Calculated properties

* SiO2 on pseudomorphic Si0.5Ge0.5(001) with the in-plane lattice constant of Si, Si dangling bond (backed by two Si and one Ge, a centre of the Pb family) near the interface, 0.9 Å into the Si0.5Ge0.5 from interface 1, total charge 0, reaction: Si• + HCl → Si-Cl + H: r²SCAN+rVV10 (remark: one path at one site in one model; a route with other bond changes is lower; the released atom ends up bonded, not free; not checked against measurements) forward barrier 0.62 eV
* trivalent silicon defect (neighbors: 2 Ge + 1 O) near the interface of Si-lattice-matched strained Si0.75Ge0.25(001) with a HfO2-on-SiO2 dielectric, 0.4 Å into the Si0.75Ge0.25 from interface 4, the lower (001) face of Si0.75Ge0.25 against SiO2, total charge 0, reaction: Si-H + H2S → Si-SH + H2: HISS (remark: one path at one site in one model; more than one step, with one saddle converged; not checked against measurements) forward barrier 1.75 eV
* unsaturated As bond with As, Ga and In back-bonds, one each, near the interface of Al2O3 on As-terminated In0.5Ga0.5As(001), 1.4 Å into the In0.5Ga0.5As from interface 2, the lower As-terminated (001) face of In0.5Ga0.5As against Al2O3, total charge 0, reaction: among the atoms of As-Cl + H2O, a step that breaks As-Cl, Al-O, Al-O and O-H and forms As-O, O-H, O-Al, Al-Cl and Al-O: r²SCAN+rVV10 (remark: one path at one site in one model; a more direct path may be much lower; an end point may not be fully relaxed; more than one step, with one saddle converged; the path dips below its start; not checked against measurements) forward barrier 1.79 eV
* undercoordinated C atom with three Si neighbours near the interface of 4H-SiC/SiO2 on the polar faces of the 4H-SiC, 0.8 Å into the 4H-SiC from interface 2, the C face, (000-1), of 4H-SiC against SiO2, total charge 0, reaction: C• + NH3 → C-NH2 + H: HISS (remark: one path at one site in one model; not checked against measurements) forward barrier 2.07 eV, reverse barrier 1.00 eV, reaction energy (final less initial state) 1.07 eV
* SiO2 layer on Si(001) (model no. 3), Si dangling bond (backed by three Si, a centre of the Pb family) near the interface, 0.9 Å into the Si from interface 1, total charge 0, reaction: Si-H + H′2 → Si-H′ + HH′: HSE06 (remark: one path at one site in one model; this method missed its lab check) forward barrier 2.59 eV, reverse barrier 2.46 eV, reaction energy (final less initial state) 0.14 eV
* a Ga dangling bond (backed by three As) near the interface of HfO2 on GaAs(110), 1.0 Å into the GaAs from interface 1, the upper (110) face of GaAs against HfO2, total charge 0, reaction: Ga-H → bare Ga + H in a nearby bond: HISS (remark: one path at one site in one model; the bonds that change differ from those named; not checked against measurements) forward barrier 1.98 eV, reverse barrier 0.65 eV, reaction energy (final less initial state) 1.33 eV
* an O vacancy near the interface of orthorhombic Hf0.5Zr0.5O2(100) on amorphous Al2O3, 1.3 Å into the amorphous Al2O3 from interface 1, total charge 0, reaction: the O vacancy + H2 → 2 H on its cations: HISS (remark: one path at one site in one model; the reactants have a lower arrangement; not checked against measurements) forward barrier 0.14 eV, reaction energy (final less initial state) -2.21 eV
* Si_2O≡Si• center near the interface in model 2 of HfO2/SiO2 on Si(001), 0.5 Å into the Si from interface 1, the upper (001) face of Si against SiO2, total charge 0, reaction: Si• + HF → Si-F + H: HSE06 (remark: one path at one site in one model; the released atom ends up bonded, not free; an end point may not be fully relaxed; the reactants have a lower arrangement; not checked against measurements) forward barrier 0.98 eV, reaction energy (final less initial state) -2.00 eV